Calculated properties

Compound, Symmetry, Theory, Enthalpy of formation [eV atom⁻¹]
cubic BaPtZn3, Pm-3m, LDA+SOC, -0.40